Simulation summary

| compound | symmetry | case | theory | lattice contribution to the thermal conductivity at 600 K, maximized over direction (Boltzmann equation, r2SCAN functional) [W/m-K] | lowest directional κ_L at 600 K (r2SCAN, phonon BTE) [W/m-K] | ratio of maximum to minimum directional lattice thermal conductivity at 600 K from the Boltzmann transport equation with the r2SCAN functional | mean κ_lat at 600 K with no phonon–isotope scattering (r2SCAN phonon BTE) [W/m-K] | mean phonon Γ/ω at 600 K (r2SCAN BTE) [%] | phonon mean-free-path at a normalised accumulated thermal conductivity of 0.5 at 600 K (Peierls–Boltzmann equation, r²SCAN) [nm] |
|---|---|---|---|---|---|---|---|---|---|
| ZrO2 | Pca21, No. 29 | temperature: 600 | r²SCAN | 5.32 | 4.17 | 1.28 | 4.72 | 4.1 | 12.6 |